DFT results

- La2 Ni3 Si4 Zn1 [P-4m2], neutral silicon vacancy (site 3 of 3), 30-site supercell: BEEF-vdW electronic DOS in a window of about ±0.4 eV centered on the Fermi energy 0.516 states/eV per atom
- Ruddlesden-Popper strontium orthotitanate, manganese substitutional on titanium, 1/5 substitution: r²SCAN cell parameter a 3.865 Å, cell length c 12.57 Å, average distance from the dopant site to its 6 nearest neighbors 1.911 Å, volume change per atom -1.290 %
- InCdBr3 [Pnma], S substituting for Br (2-fold site), 1 in 24: HSE06 calculated max. energy gap near EF 1.272 eV, calculated gap between the highest occupied and lowest unoccupied levels 1.272 eV, total magnetization of the cell 1 μB, largest atomic spin magnetic moment 0.260 μB
- BaSrGe3 [Cmcm], (100) surface, 9.7 Å film: HISS calculated electronic band gap 0.0 eV
- Ca2 Co1 Cu2 O2 S2 [I4/mmm]: r²SCAN calculated electronic band gap 0.0 eV
- Y5TeSe5 [P-1], neutral Kr interstitial, 33-atom cell: LDA electronic DOS in a window of about ±0.4 eV centered on the Fermi energy 0.351 states/eV per atom
- Cu1 Gd1 O1 Se1 [P4/nmm]: r²SCAN largest atomic spin magnetic moment 6.747 μB
- Ca2 H6 Ru1 [Fm-3m], (111)-oriented surface, t_film = 16.4 Å: r²SCAN IP 4.1 eV
- Mo1 Nb2 S8 V1 [P-6m2], antimony substitutional on sulfur (site 1 of 4), 3.12% Sb substitution: EV93 electronic DOS in a window of about ±0.4 eV centered on the Fermi energy 0.391 states/eV per atom, spin polarization near the Fermi level -14.91 %, total magnetization of the cell 6.021 μB, largest atomic spin magnetic moment 0.976 μB
- WAlO4 [C2/m], Br substituting for O (site 2 of 3), 1 in 24: r²SCAN largest atomic spin magnetic moment 0.186 μB
- hcp Rh [P63/mmc], neutral Rh vacancy, 36-atom cell: r²SCAN electronic DOS in a window of about ±0.4 eV centered on the Fermi energy 1.590 states/eV per atom
- Ni3 V1 [P6_3/mmc]: HISS electronic DOS in a window of about ±0.2 eV centered on the Fermi energy 0.529 states/eV per atom